* CaPuI6 [R-3]: r2SCAN+rVV10 calculated direct gap Eg^dir 0.63 eV, bandgap calculated with spin–orbit coupling (SOC) 0.43 eV